Simulation summary

## Fe2SnS4 in P-42m, tetragonal
r²SCAN results
mean atomic volume: 22.2 Å³ per atom

## Hg2O in P3_121, trigonal
r²SCAN+D4 results
mean atomic volume: 19.1 Å³ per atom